DFT results

N on C's site next to interstitial F in 4H-SiC (space group P63mc) (4H polytype, charge +1, spin 1/2, on the quasi-cubic site of C, about Cs symmetry) was studied in PBEsol on HSE06 geometries (remark: this charge is never the stable one), where its combined contribution of all carbon atoms to the net spin magnetisation equals 0.37 electrons, its combined contribution of all fluorine atoms to the net spin magnetisation equals 0.08 electrons, its combined contribution of all nitrogen atoms to the net spin magnetisation equals 0.48 electrons and its combined contribution of all silicon atoms to the net spin magnetisation equals 0.07 electrons.